Ca2IrAlO6 in C2/m, monoclinic by TPSS => density of electronic states g(E) within roughly 0.2 eV on either side of the Fermi level 0.631 states/eV per atom, largest atomic spin magnetic moment 0.000 μB
Nb2Re7 in P-3m1, trigonal, in the V2Re7 lattice by TM => density of electronic states g(E) within roughly 0.2 eV on either side of the Fermi level 0.794 states/eV per atom
La2OsRhSi4 in Amm2, orthorhombic by PBEsol => density of electronic states g(E) within roughly 0.2 eV on either side of the Fermi level 0.454 states/eV per atom
Ba2PtNi3 in R-3m, rhombohedral, under uniaxial strain of -2% in the [0001] direction by BEEF-vdW => density of electronic states g(E) within roughly 0.2 eV on either side of the Fermi level 0.427 states/eV per atom
molybdenum monophosphide (MoP) in P63/mmc, hexagonal, under biaxial strain of +2% in the (0001) plane, other dimensions fixed by TPSS => density of electronic states g(E) within roughly 0.2 eV on either side of the Fermi level 0.443 states/eV per atom, Fermi velocity averaged over the Fermi surface 5.667 10⁵ m/s
Ni2Cu4Al in R3m, rhombohedral, under biaxial strain of -2.4% in the (0001) plane, other dimensions fixed by r2SCAN => density of electronic states g(E) within roughly 0.2 eV on either side of the Fermi level 0.560 states/eV per atom
RuIr in P-3m1, trigonal, -2% equibiaxial strain in (0001) by PBEsol (remark: doubtful: the average over energy may be far from the value at the Fermi level itself, and can even change the other way) => density of electronic states g(E) within roughly 0.2 eV on either side of the Fermi level 0.873 states/eV per atom
RuIrCo in P3m1, trigonal, P = 12 GPa by optB88-vdW => density of electronic states g(E) within roughly 0.2 eV on either side of the Fermi level 1.074 states/eV per atom, near-EF spin polarization 4.25 %, largest atomic spin magnetic moment 1.270 μB
AgCu2Al4 in R-3m, rhombohedral by r2SCAN+rVV10 => density of electronic states g(E) within roughly 0.2 eV on either side of the Fermi level 0.266 states/eV per atom
Zr2Mo2CN3 in Imm2 by SOGGA => density of electronic states g(E) within roughly 0.2 eV on either side of the Fermi level 0.449 states/eV per atom
ScNi3B2 in P6/mmm, hexagonal by WC => density of electronic states g(E) within roughly 0.2 eV on either side of the Fermi level 0.635 states/eV per atom
YbScRh2Te2 in P-4m2, tetragonal, +1% equibiaxial strain in (001) by PBEsol (remark: doubtful: two programs disagree under PBEsol) => density of electronic states g(E) within roughly 0.2 eV on either side of the Fermi level 0.580 states/eV per atom, energy relative to the unstrained structure 2.314 meV per atom
Nb6MnTl in Pm-3, cubic by LAK => density of electronic states g(E) within roughly 0.2 eV on either side of the Fermi level 0.641 states/eV per atom
C15 ScCo2 by PBEsol => density of electronic states g(E) within roughly 0.2 eV on either side of the Fermi level 1.284 states/eV per atom, near-EF spin polarization -26.65 %, GH 61.74 GPa, Young's modulus (Voigt–Reuss–Hill average) 151.5 GPa, elastic stiffness constant C11 160.4 GPa, elastic stiffness constant C12 58.44 GPa
NaCrF6 in Fm-3m by PBEsol (remark: doubtful: the average over energy may be far from the value at the Fermi level itself, and can even change the other way) => density of electronic states g(E) within roughly 0.2 eV on either side of the Fermi level 0.972 states/eV per atom
CaCuAl4Ge2 in R-3m by OFR2 => density of electronic states g(E) within roughly 0.2 eV on either side of the Fermi level 0.206 states/eV per atom